DFT results

aluminum nitride, complex of an Y dopant on an Al site and a native N interstitial, charge +2, spin 1/2, about C1 symmetry, nucleus: Al with 5 N at 1.86 to 2.14 Å and 2 Al at 2.61 to 2.62 Å, 1.88 Å from the atom with the most spin | DD-PBE0 on HSE06 geometries | ²⁷Al nuclear quadrupole coupling constant (NQCC): 11.7 MHz | local spin population from Voronoi analysis: 0.011 electrons
α-aluminum oxide in #167, Nb dopant on an Al site, charge 0, spin 1, about C3 symmetry, nucleus: Al with 6 O at 1.84 to 1.98 Å, 3.57 Å from the atom with the most spin, mean of 3 alike | PBEsol on HSE06 geometries (remark: the sign means little, as η is near 1) | ²⁷Al nuclear quadrupole coupling constant (NQCC): 2.27 MHz